Q: What does rVV10 give for Pb substituting for Ba in Ba2Sc2O5 (space group Pbam) (1 in 8)?
A: The calculated largest gap near EF is 2.547 eV and the calculated HOMO-LUMO energy gap ΔEHL is 2.547 eV.

Q: What does r²SCAN give for the neutral Nᵢ defect in Al₂NP (space group Pmn2₁, No. 31) (calculated in a cell of 32 atoms)?
A: The maximum change in position of a host atom is 0.424 angstrom.

Task: estimate the HSE12s result for the neutral V_{Ir} defect (site 1 of 3) in Ir₄Y₂Ge₃Si (space group P4̄m2, No. 115) (calculated in a cell of 30 atoms).
Answer: DOS near EF (about ±0.4 eV) 0.409 states/eV per atom

Task: estimate the PBEsol result for Ga5N3As2 (space group C2).
Answer: formation energy per atom -0.27 eV/atom

Q: What does HSE06 give for a (100) film of HfVGa (about 9 Å thick (on the ordered crystal's own axes), with In for the outermost Ga)?
A: The DOS near EF (about ±0.2 eV) is 0.631 states/eV per atom.

Task: estimate the LDA result for the (10-10) surface of TiCu3Al2 (space group P63/mmc) (7.1 Å film) (remark: doubtful: it includes the strain energy of another functional's geometry).
Answer: surface formation energy 2.13 J/m²

Task: estimate the r²SCAN result for the neutral v_{S} defect (site 1 of 3) in SnVS₃Te (space group P3m1, No. 156) (supercell size: 24 atoms, reference: pure elements) (remark: doubtful: it includes the strain energy of another functional's geometry).
Answer: E_form 2.67 eV

Task: estimate the LDA result for Ni₉PtFeMn (space group Amm2, No. 38).
Answer: magnetic moment per atom 0.93 μB/atom

Q: What does optPBE-vdW give for the (112̄0) surface plane of Ni₂RhTe₆ (space group P3̄1m, No. 162) (13.4-Å-thick slab)?
A: The vacuum work function is 5.05 eV.

Task: estimate the r²SCAN result for the (112̄0) surface plane of GaInV₄C₂ (space group P6̄m2, No. 187) (7.4-Å-thick slab).
Answer: average nearest-neighbor distance 2.155 angstrom, slab thickness d between the centres of the outermost atoms 6.388 angstrom and shortest interatomic distance 1.882 angstrom

Task: estimate the r2SCAN+SOC result for CuLaMg (space group P6̄2m, No. 189).
Answer: DOS near EF (about ±0.2 eV) 0.832 states/eV per atom

Q: What does LDA give for the (101̄1) surface plane of InCu₂Ag₂ (space group R3̄m, No. 166) (10.0-Å-thick slab) (remark: doubtful: it includes the strain energy of another functional's geometry)?
A: The surface formation energy is 0.69 J/m².

Task: estimate the LDA result for the (101) surface plane of Al₄Cr (space group I4/m, No. 87) (12.1-Å-thick slab).
Answer: DOS near EF (about ±0.2 eV) 0.605 states/eV per atom, spin polarisation in the vicinity of the Fermi level 5.70 % and max. atomic spin moment ms 1.639 Bohr magnetons

Task: estimate the AM05 result for the neutral V_{O} defect (site 3 of 5) in ScAgH₄Cr₂O₁₀ (space group P1̄, No. 2) (calculated in a cell of 36 atoms).
Answer: net spin magnetic moment per cell 2 Bohr magnetons

Task: estimate the r2SCAN+D3(BJ) result for HfZrTiSnS8 (space group P2/m).
Answer: median ħω of optical transitions 4.092 eV and mixing energy relative to HfZrSn₂S₈ and HfZrTi₂S₈ in the P2/m structure 5.116 meV atom⁻¹

Task: estimate the MACE-MPA-0 (machine-learned potential) result for NiTi₂As (space group P2₁/m, No. 11).
Answer: minimum optical phonon frequency ω_min at the Γ point (imaginary modes negative) 96.31 cm-1

Task: estimate the HSE12 result for AlTi₄SiC₂ (space group P6̄m2, No. 187).
Answer: DOS near EF (about ±0.2 eV) 0.266 states/eV per atom

Q: What does r²SCAN give for vanadium replacing tin (site 3 of 3) in Sn₃Bi₂As₆ (space group Cm, No. 8) (1-in-9 replacement) (remark: doubtful: this method may have relaxed the cell to another structure than the given one)?
A: The substitutional energy is 0.07 eV.

Task: estimate the r²SCAN result for the Ba_{Mg} defect (6-fold site) in Nb₆Mg₃O₁₁ (space group P3̄m1, No. 164) (1-in-6 replacement).
Answer: substitutional energy 2.99 eV

Q: What does LAK give for Sc substituting for Ti (site 1 of 3) in Ti3Ta4NbC4 (space group P3m1) (16.7% Sc)?
A: The DOS near EF (about ±0.4 eV) is 0.564 states/eV per atom.

Q: What does r2SCAN+D3(BJ) give for Mo₂TaSe₆ (space group Cm, No. 8)?
A: The DOS near EF (about ±0.4 eV) is 0.337 states/eV per atom.

Task: estimate the r2SCAN+rVV10 result for TiMnF₆ (space group Fm3̄m, No. 225).
Answer: max. atomic spin moment ms 4.391 Bohr magnetons

Q: What does PBEsol give for the neutral V_{Ag} defect in Cu₂Ag (space group Fd3̄m, No. 227) (24-atom host supercell, Ag-rich regime)?
A: The E_form is 1.58 eV.

Task: estimate the HSE06 result for the (110) surface plane of GaIn₃Mg₄ (space group P4/mmm, No. 123) (6.8-Å-thick slab).
Answer: calculated Eg 0.00 eV